{"compound": "TiWO5", "space_group": "#51", "method": "CHGNet 0.3.0 (machine-learned potential)", "lowest Γ-point phonon frequency excluding acoustic modes (imaginary reported as negative) [cm^-1]": -383.5}